First-principles data

Sc2AlHg in Fm-3m, on the lattice of Sc2AlIn
functional: DFT-HSE06
density of electronic states g(E) within roughly 0.2 eV on either side of the Fermi level: 0.542 states/eV per atom
mean Fermi velocity ⟨vF⟩: 4.331 10⁵ m/s

BaZn2GaGe in I-4m2
functional: MS-PBEl
density of electronic states g(E) within roughly 0.2 eV on either side of the Fermi level: 0.404 states/eV per atom

TiNbAu in P4/nmm, +2.4% strain applied along the [100] axis
functional: r2SCAN+rVV10
density of electronic states g(E) within roughly 0.2 eV on either side of the Fermi level: 0.857 states/eV per atom
E(ε) − E(0): 3.740 meV per atom
uniaxial stress σ (positive in tension): 3.115 GPa

RuO2 in P42/mnm, -0.75% biaxial strain in the (001) plane
functional: DFT-HSE06
density of electronic states g(E) within roughly 0.2 eV on either side of the Fermi level: 0.178 states/eV per atom
E(ε) − E(0): 1.817 meV per atom
average in-plane normal stress (+ tensile, − compressive): -3.805 GPa

Nb6MoRh in Cmmm
functional: DFT-r2SCAN
density of electronic states g(E) within roughly 0.2 eV on either side of the Fermi level: 0.580 states/eV per atom

TaW3 in P4/mmm
functional: SOGGA
density of electronic states g(E) within roughly 0.2 eV on either side of the Fermi level: 0.374 states/eV per atom
mean Fermi velocity ⟨vF⟩: 7.743 10⁵ m/s

VZn7 in Fm-3m
functional: DFT-r2SCAN
density of electronic states g(E) within roughly 0.2 eV on either side of the Fermi level: 0.304 states/eV per atom

Ti3Pd in Cmcm
functional: DFT-HSE06
density of electronic states g(E) within roughly 0.2 eV on either side of the Fermi level: 0.665 states/eV per atom

MgHf2Sn in P4/mmm
functional: WC
density of electronic states g(E) within roughly 0.2 eV on either side of the Fermi level: 0.780 states/eV per atom
mean Fermi velocity ⟨vF⟩: 4.358 10⁵ m/s

Rh2CuInB in P4/mmm
functional: DFT-PBEsol
density of electronic states g(E) within roughly 0.2 eV on either side of the Fermi level: 0.260 states/eV per atom
GH: 70.01 GPa
VRH-averaged elastic modulus E: 187.6 GPa
elastic constant C11: 388.4 GPa
elastic constant C12: 132.9 GPa
elastic constant C13: 99.84 GPa

HfGeN2O in I4mm, on the lattice of HfZrN2O
functional: DFT-r2SCAN
density of electronic states g(E) within roughly 0.2 eV on either side of the Fermi level: 0.060 states/eV per atom

ordered Sn0.375Si0.125Ge0.5 in Amm2, ε_biax = +1% in the (100) plane
functional: rev-vdW-DF2
density of electronic states g(E) within roughly 0.2 eV on either side of the Fermi level: 0.112 states/eV per atom
E(ε) − E(0): 1.758 meV per atom
average in-plane normal stress (+ tensile, − compressive): 0.915 GPa

Y2B3C in Imm2
functional: r2SCAN-L
density of electronic states g(E) within roughly 0.2 eV on either side of the Fermi level: 0.232 states/eV per atom

TiTaWPt in F-43m
functional: SCAN+rVV10
density of electronic states g(E) within roughly 0.2 eV on either side of the Fermi level: 0.821 states/eV per atom
mean Fermi velocity ⟨vF⟩: 3.603 10⁵ m/s

Ir3PtSi4 in P4/mmm
functional: rVV10
density of electronic states g(E) within roughly 0.2 eV on either side of the Fermi level: 0.547 states/eV per atom

YErC4 in Cmmm, on the lattice of LaYC4
functional: HSEsol
density of electronic states g(E) within roughly 0.2 eV on either side of the Fermi level: 0.247 states/eV per atom
spin polarisation in the vicinity of the Fermi level: -4.72 %
maximum spin magnetic moment on a single atom: 2.989 μB

ordered ZrS0.5SeTe0.5 in Cm, under uniaxial strain of -1.5% in the [010] direction, other dimensions fixed
functional: DFT (LDA)
density of electronic states g(E) within roughly 0.2 eV on either side of the Fermi level: 0.133 states/eV per atom

ordered SrMgSi0.5Ge0.5 in P4mm
functional: rSCAN
density of electronic states g(E) within roughly 0.2 eV on either side of the Fermi level: 0.049 states/eV per atom

ScNi5Al4 in P4/mmm
functional: r2SCAN+rVV10
density of electronic states g(E) within roughly 0.2 eV on either side of the Fermi level: 0.489 states/eV per atom

MoP in P-6m2, -1% biaxial strain in the (11-20) plane
functional: r2SCAN+rVV10
density of electronic states g(E) within roughly 0.2 eV on either side of the Fermi level: 0.372 states/eV per atom
mean Fermi velocity ⟨vF⟩: 6.411 10⁵ m/s
isotropically averaged Drude plasma energy: 5.565 eV
directionally averaged resistivity–mean free path product: 11.28 10⁻¹⁶ Ω m²
E(ε) − E(0): 4.394 meV per atom
average in-plane normal stress (+ tensile, − compressive): -4.990 GPa

rutile-type osmium(IV) oxide, [110], [001] shear strain component = +3.6%
functional: r2SCAN+SOC
density of electronic states g(E) within roughly 0.2 eV on either side of the Fermi level: 0.393 states/eV per atom
E(ε) − E(0): 4.807 meV per atom
τ: 4.004 GPa

SrRu2Ge2 in I4/mmm
functional: PBEsol+SOC
density of electronic states g(E) within roughly 0.2 eV on either side of the Fermi level: 0.440 states/eV per atom

ordered TiPdCuIn0.5Al0.5 in P-4m2
functional: DFT-PBEsol
density of electronic states g(E) within roughly 0.2 eV on either side of the Fermi level: 0.514 states/eV per atom
GH: 45.48 GPa
VRH-averaged elastic modulus E: 124.3 GPa
elastic constant C11: 249.4 GPa
elastic constant C12: 67.86 GPa
elastic constant C13: 146.6 GPa

Sr2NiCuAs2 in P-6m2, using the Sr2NiCuP2 cell parameters
functional: DFT-r2SCAN
density of electronic states g(E) within roughly 0.2 eV on either side of the Fermi level: 0.319 states/eV per atom
isotropically averaged Drude plasma energy: 3.514 eV
ab-plane unscreened plasma frequency: 4.303 eV
directionally averaged resistivity–mean free path product: 27.14 10⁻¹⁶ Ω m²
in-plane ρλ product: 18.10 10⁻¹⁶ Ω m²